Calculated properties

formula  case  theory  remark  result
unsupported monoclinic θ-Al2O3(001) film (C2/m, 6 cation layers)  indexed on a 11.8 × 2.9 × 5.6 Å cell, 2×1 cell, with 2 × (O replaced by 2 F) on each face per 34 Å² cell  r2SCAN+rVV10  not checked against measurements  effective coordination number (ECN) in cation layer 1 from the surface, top and bottom averaged 4.7; effective coordination number (ECN) in cation layer 2 from the surface, top and bottom averaged 4.9; effective coordination number (ECN) in cation layer 3 from the surface, top and bottom averaged 4.9
gaseous TiF3⁺  singlet, cation of: titanium trifluoride  ωB97X-D3(BJ)  -  Hirshfeld charge of the titanium atom 1.30 e; Hirshfeld charge q(F) per atom -0.10 e
amorphous Si3N4 surface with 4.3 NH2 nm⁻² and 4.3 NH nm⁻²  reaction N-[C3H7Cl2Si]* + Ru(EtCp)2 → N-Ru(EtCp)* + [C3H7Cl2Si]EtCp (Ru(EtCp)2 = bis(ethylcyclopentadienyl)ruthenium) at a full inhibitor layer of trichloro(propyl)silane (bound by Si(nPr)Cl3 + H* → SiC3H7Cl2* + HCl; 2.6 per nm²), less one molecule per cell,, 1.16 nm² supercell, gas pressure 10 Pa  transition-state theory on optB88-vdW//r2SCAN+rVV10  not checked against measurements; a spectator ligand has slipped on or left its metal; from a constrained structure, not a true saddle; its edge-sharing tetrahedra may be unusually reactive; one patch of a glass that a learned potential made; the slab has a lower form; with estimated vibrations  log10 of the forward rate constant from the adsorbed state (s⁻¹) at 250 °C -21.3
single Co atom adsorbed on TiN(111) with a complete O overlayer at the bulk-continuation N sites  -  r2SCAN+rVV10  this method missed its lab check on metal adatoms; an idealized termination  ΔE_ads from the free atom (negative = exothermic) -2.859 eV
SiH2(NEt2)2 adsorbed on hydroxylated rutile SnO2(110), with 4.7 terminal OH and 4.7 bridging OH per nm²  molecular adsorption, coverage 0.58 nm⁻²  RPBE-D3//r2SCAN+rVV10  not checked against measurements; the gap nearly closes, so it's sensitive to the cell and method; depends on the slab's thickness; at best metastable, as a reacted form is lower in r2SCAN+rVV10  adsorption energy, defined as E(adsorbate/surface) − E(surface) − E(free adsorbate) -0.80 eV
amorphous Ga-Zn oxide (Ga:Zn = 1:2)  Zn atom (bonded to 4 O at 1.87 to 2.00 Å), defect-free, quenched sample 2  r2SCAN with semicore states  such values missed their lab check; a learned potential made the glass  ⁶⁷Zn quadrupole coupling C_Q (eQV_zz/h) -17.3 MHz
In-Ga-Zn oxide (amorphous, 2:2:1 metal atomic ratio)  Ga atom (bonded to 4 O; 2.29 Å from the defect) at interstitial H (charge +1; as a hydroxyl; nearest metals Ga at 2.3 Å, Ga at 2.3 Å, Zn at 2.4 Å, Zn at 2.5 Å and In at 2.6 Å)  HSE06 on r2SCAN geometries  such values missed their lab check; a learned potential made the glass; includes a lasting rearrangement of the glass  ⁷¹Ga quadrupole coupling constant (C_Q) 25.4 MHz
a-InGaZnO4 (cooling rate 270 K/ps)  O atom (bonded to 1 Ga and 3 Zn; to 1 Ga and 2 Zn without the defect; 3.93 Å from the defect) at an O vacancy holding two H (charge +2; as one H on metal and a hydroxyl; the missing O was bonded to 2 In and 1 Ga; nearest metals Ga at 1.8 Å, In at 2.4 Å, Zn at 2.9 Å, In at 3.0 Å and In at 3.7 Å)  HSE06 on r2SCAN geometries  such values missed their lab check; a learned potential made the glass  NQCC C_Q for ¹⁷O -3.17 MHz